Calculated properties

- cubic cobalt aluminide [Pm-3m, No. 221], C atoms dispersed at random in the lattice interstices, 6.1 for every 100 sites of the host lattice, starting from ferromagnetic order: PBEsol (remark: not fully relaxed) calculated density 6.09 g/cc, volume change relative to the perfect crystal with the same number of lattice sites (uncertainty at least 0.5 percentage points) 6.2 %